First-principles data

When the product complex of the gas-phase protolysis Rh(MeCp)(chd) + HI → Rh(chd)I + MeCpH (singlet; MeCpH: 1-methylcyclopentadiene, chd: 1,3-cyclohexadiene) is calculated with ωB97X-D3(BJ), the r_Rh–C (bond cleaved in the reaction) is 2.15 Å, the Rh–C Mayer BO (bond cleaved in the reaction) is 2.02, the r_H–I (bond cleaved in the reaction) is 2.73 Å, the H–I Mayer BO (bond cleaved in the reaction) is 0.00, the rhodium–iodine distance for the bond that the reaction forms is 2.67 Å and the Mayer bond order of the Rh–I bond formed in the reaction is 0.76.
We ran ωB97X-D3(BJ) on the reaction Rh(CH2CHCH2)3(g) + Si2Cl6(g) → Rh(CH2CHCH2)2(SiCl3)(g) + SiCl3CH2CHCH2(g) and found that its bond length r(Rh–C) (reactant 1, reacting bond) is 2.13 Å, its MBO of the reacting Rh–C bond in reactant 1 is 1.77, its first reactant's Hirshfeld charge on rhodium is 0.39 e, its interatomic distance of the second reactant's Si–Si bond involved in the reaction is 2.31 Å, its Si-Si Mayer bond order (reacting bond, second reactant) is 0.90 and its q(Si) (Hirshfeld, reacting atom of reactant 2) is 0.24 e.